Formula, Symmetry, Case, Method, Remark, Lowest Γ-point phonon frequency excluding acoustic modes (imaginary reported as negative) [cm^-1]
Bi2Sn6AuAg, No. 3, -, PET-OMat-S (machine-learned potential), -, 23.00
Rb5Cl3Br2, No. 71, -, PET-OMat-S (machine-learned potential), -, 35.14
SiTi, No. 225, "-1.5% (001) biaxial strain, out-of-plane dimension fixed", GGA-PBE, -, 394.9
AlSc2N3, No. 164, -, r²SCAN, -, 186.3
SnSi5, No. 156, -, r²SCAN, -, 73.99
In3ScN4, No. 221, under uniaxial strain of -1.2% in the [111] direction, GGA-PBE, -, 115.5
Th2SbN2, I4/mmm, -1% biaxial strain in the (001) plane, r²SCAN, -, 65.23
YInO3, No. 156, -, GGA-PBE, -, 104.8
Ga3Al5, No. 12, -, PET-OMAD-S (machine-learned potential), doubtful, 65.23
Sr2OCl2, No. 65, -, SevenNet-0+D3(BJ) (machine-learned potential), -, -40.11
Ga2TeSe, No. 160, -2% equibiaxial strain in (0001), LDA, -, 50.70
WSSe, -, two-dimensional crystal, Stillinger-Weber (force field), -, 201.3
Li6O2ClBr, No. 123, +2% equibiaxial strain in (001), r²SCAN, -, 105.8
germanium, No. 194, -, MACE-MPA-0 (machine-learned potential), -, -35.23
Sn2InCu, No. 164, -, PET-OMat-S (machine-learned potential), -, 61.54
Al2AsSb, No. 160, +2.4% equibiaxial strain in (10-10), GGA-PBE, -, 61.52
tetragonal strontium carbide, -, "[001] axis strained by +3%, remaining dimensions unchanged", GGA-PBE, -, 173.8
Cu5In3O4, No. 6, -, MACE-MPA-0 (machine-learned potential), -, 17.07
TaTiC2, No. 123, -, PET-OMat-S (machine-learned potential), -, 234.6
Al2BiScO6, No. 164, -, PET-OMat-S (machine-learned potential), -, 75.96
silver fluoride, No. 221, -2% equibiaxial strain in (001), LDA, -, 186.7
AlCuPtAs, No. 31, -, MACE-MPA-0 (machine-learned potential), doubtful: it relaxed to a cell whose proportions differ from the given one's by over 8%, 58.64
Sn3GeSi2, No. 156, -, GFN1-xTB (tight binding), -, 24.45
TaPtS4, -, "sheet, +4.5% biaxial strain in its plane", PET-MAD-S 1.6 (machine-learned potential), -, -40.42